First-principles data

We ran optB88-vdW//r2SCAN+rVV10 on the reaction MoCl5 → MoCl5* (between the inhibitors) at a full inhibitor layer of ethanol (bound by EtOH → C2H5O* + ½ H2; 6.7 per nm²) on bare W(110) (1.48 nm² cell) (remark: not checked against measurements; the inhibitors move aside, over an unknown barrier; the top may be a constrained point on the way into the layer) and found that its apparent activation energy relative to the separated reactants is -0.20 eV.
When the reaction [C6H5N]H* + MoCl5 → [C6H5N]MoCl4* + HCl at a full inhibitor layer of aniline (bound by aniline → C6H6N* + H*; 1.4 per nm²) on a-SiO2 in the dried state (surface concentration of free OH: 1.4/nm²) with Si sites that are strained and exposed (1.45 nm² supercell) is calculated with rev-vdW-DF2//r2SCAN+rVV10 (remark: not checked against measurements; one patch of a glass that a learned potential made; the slab has a lower form), the apparent activation energy relative to the separated reactants is 0.78 eV, the ΔE‡ (from the adsorbed state) is 1.74 eV, the ΔE_rxn (separated reactants → adsorbed products) is -0.28 eV and the ΔE_r for non-interacting reactants going to non-interacting products is 0.10 eV.